Computed values

- amorphous In-Ga oxide (In:Ga = 1:1), O atom (neighbours Ga at 1.96 Å (which has 5 O), In at 2.03 Å (4 O), In at 2.16 Å (5 O); 2.79 Å from the defect) at an O vacancy holding one H (charge +1; as H on metal; the missing O was bonded to 1 In and 2 Ga; nearest metals Ga at 1.9 Å, Ga at 1.9 Å, In at 2.4 Å, In at 3.4 Å and Ga at 3.5 Å): r2SCAN ΔSCF (remark: not checked against measurements; a learned potential made the glass; without the cell's charged background, about 0.2 eV higher per unit of positive charge) O 1s chemical shift in binding energy, referenced to the average of all O sites in the defect-free film 0.13 eV
- TiN(111)/a-HfO₂/TiN(111) stack with 5.2 extra O atoms per nm², O atom (bonded to 2 Hf at 2.19 to 2.29 Å and 3 Ti at 2.21 to 2.38 Å; 1.4 Å outside the electrode's outer plane) in a stack: LAK ΔSCF on r2SCAN geometries (remark: atoms' shifts narrowly missed their lab check; one small model of the interface; the stack has a lower, rebuilt form; the shift's zero is unsure by a few tenths of an eV) core-level shift (CLS) of O 1s from its mean binding energy in amorphous HfO₂ between 3 and 5.5 Å from the metal -0.18 eV